Computed values

Calculations on the (100) surface of Hf2Zr2CN (Cmmm) (11.3 Å film) with HSE06 yield a density of electronic states g(E) within roughly 0.2 eV on either side of the Fermi level of 0.518 states/eV per atom.

Calculations on a (110) film of BaCa2Mg (about 12 Å thick (on the ordered crystal's own axes), with Li for the outermost Ca) with HSEsol (remark: doubtful) yield a density of electronic states g(E) within roughly 0.2 eV on either side of the Fermi level of 0.685 states/eV per atom.